Formula  Symmetry  Case  Functional  E_g (DMFT, paramagnetic) [eV]  Maximum persistent local moment μ_loc (one Cartesian component, paramagnetic DMFT) [μB]  Largest DMFT instantaneous local moment m_inst along the spin quantisation axis [μB]
SrMnZr2O6  R3  double counting: following, bands: pbesol, kelvin: 600  PBEsol+DMFT at 600 K, paramagnetic  4.3  4.86  4.87